First-principles data

When the product complex of the gas-phase protolysis MoH(O)2Cl + H2 → MoH2(O)2 + HCl (singlet) is calculated with ωB97X-D3(BJ), the length of the Mo–Cl bond that is cleaved in the reaction is 2.67 Å, the Mayer bond order of the reaction's scissile Mo–Cl bond is 0.39, the length of the hydrogen–hydrogen bond that breaks during the reaction is 2.44 Å, the Mayer bond order of the hydrogen–hydrogen bond that breaks during the reaction is 0.00, the d(Mo–H) for the bond formed by the reaction is 1.71 Å and the bond order (Mayer) of the Mo–H bond formed on going from reactants to products is 0.91.
When an intermediate of the gas-phase ligand exchange MoCl4 + Al(C2H5)3 → Mo(C2H5)Cl3 + Al(C2H5)2Cl (triplet, with both the old and the new bonds) is calculated with ωB97X-V, the length of the Mo–Cl bond that is cleaved in the reaction is 2.63 Å, the Mayer bond order of the reaction's scissile Mo–Cl bond is 0.49, the length of the Al–C bond that is cleaved in the reaction is 2.12 Å, the Mayer bond order of the reaction's scissile Al–C bond is 0.47, the d(Mo–C) for the bond formed by the reaction is 2.28 Å and the bond order (Mayer) of the Mo–C bond formed on going from reactants to products is 0.67.